DFT results

## CoAsS (space group Pmn21)
CHGNet 0.3.0 (machine-learned potential) results
frequency of the lowest Γ-point optical mode (negative values denote imaginary frequencies): 103.8 cm⁻¹

## Rh3Pd2PtO6 (space group #12)
MACE-MPA-0 (machine-learned potential) results
polycrystalline transverse sound velocity: 2.060 km/s
elastic-constant Debye temperature TD: 297.4 K

## BaCu2TiO3Se (space group #1)
r²SCAN results
static relative permittivity: 11

## K4H4Te3S (space group #1)
HSE06 results
remark: doubtful: it includes the strain energy of another functional's geometry
mixing energy relative to KHTe and KHS in the P1 structure: 10.85 meV/atom